Simulation summary

trigonal MoWS3Se [P3m1], Vac_Mo× (next to 3 S and 3 Se), 36-atom supercell, referenced to the pure elements; PBE+D3(BJ); energy of formation: 5.7 eV
rhombohedral IGZO [R3m], H_i×, 28-atom supercell, referenced to the pure elements; MACE-MPA-0 (machine-learned potential); energy of formation: 0.4 eV
α-Ti [P63/mmc], neutral H interstitial, 36-atom cell, from the pure elements; DFT-PBE; energy of formation: -0.4 eV
triclinic Li2CuMoWO8 [P1], Vac_Li× (site 2 of 2), 26-atom supercell, referenced to the pure elements; DFT-PBE (remark: doubtful); energy of formation: 4.5 eV
tetragonal Al3As2Sb [I-4m2], As_Sb×, 30-atom supercell, referenced to the pure elements; WC (remark: doubtful: it includes the strain energy of another functional's geometry); energy of formation: -0.7 eV
rhombohedral Mg4ZnO5 [R-3m], Vac_O× (site 3 of 3), 40-atom supercell, referenced to the pure elements; PBEsol+D3(BJ) (remark: doubtful: it includes the strain energy of another functional's geometry); energy of formation: 7.4 eV
orthorhombic Ti3WCN [Imm2], C_i×, 30-atom supercell, referenced to the pure elements; DFT-PBE; energy of formation: -1.5 eV
monoclinic SnGe4 [C2/m], Sn_Ge× (site 2 of 4), germanium-rich, 30 atoms/cell; r2SCAN+D3(BJ)-ATM (remark: doubtful: it includes the strain energy of another functional's geometry); energy of formation: -0.1 eV